Calculated properties

PBEsol (partly with r2SCAN force constants) + T-matrix and Boltzmann transport gives Co on Ge's site in diamond-cubic Ge (space group Fd-3m) (neutral, 1 unpaired electron) (remark: the same calculation in r2SCAN missed its lab check; leaves out scattering by the defect's spin or reorientation; from a small supercell, whose images affect the defect strongly; the host's gap nearly or wholly closes in this functional; sensitive to a small gap between the defect's levels) a defect density threshold for 10% suppression of κph at T = 300 K of 9.3e+18 per cm³ and a defect density threshold for 50% suppression of κph at T = 300 K of 1.8e+20 per cm³. r2SCAN + T-matrix and Boltzmann transport predicts that the Fe interstitial in monoclinic hafnia (q = +2, 2 unpaired e⁻, directional avg., excl. free-carrier scattering) (remark: this method missed its lab check on dopants that give free carriers; the defect's scattering is probably a little low; leaves out scattering by the defect's spin or reorientation; the host's anharmonic force constants fit less well than usual) has a defect density threshold for 10% suppression of κph at T = 300 K of 5.6e+19 per cm³ and a defect density threshold for 50% suppression of κph at T = 300 K of 8.6e+20 per cm³. PBEsol (partly with r2SCAN force constants) + T-matrix and Boltzmann transport gives a vacancy on Zn's site in ZnTe (space group F-43m) (charge -2, no free-carrier scattering) (remark: the same calculation in r2SCAN missed its lab check on dopants that give free carriers; the defect's scattering is probably a little low; a lower structure may have been missed; this charge state may not be the stable one) a defect density threshold for 10% suppression of κph at T = 300 K of 6.7e+18 per cm³ and a defect density threshold for 50% suppression of κph at T = 300 K of 8.4e+19 per cm³. PBEsol (partly with r2SCAN force constants) + T-matrix and Boltzmann transport predicts that In-site P in ZnInGaO4 (indium gallium zinc oxide) (space group R3m, #160) (ordered structure, charge state +2, phonon-carrier scattering neglected, directionally averaged) (remark: the same calculation in r2SCAN missed its lab check on dopants that give free carriers; the defect's scattering is probably a little low; the real, disordered material conducts heat much less well) has a defect density threshold for 10% suppression of κph at T = 300 K of 3.8e+19 per cm³ and a defect density threshold for 50% suppression of κph at T = 300 K of 7.3e+20 per cm³. r2SCAN + T-matrix and Boltzmann transport gives C-site La in 4H-silicon carbide (space group P6_3mc, #186) (4H polytype, off-center La on the hexagonal C site, charge state +3, free-carrier scattering neglected, directionally averaged) (remark: this method missed its lab check on dopants that give free carriers; the defect's scattering is probably a little low) a defect density threshold for 10% suppression of κph at T = 300 K of 1e+18 per cm³ and a defect density threshold for 50% suppression of κph at T = 300 K of 1.8e+19 per cm³.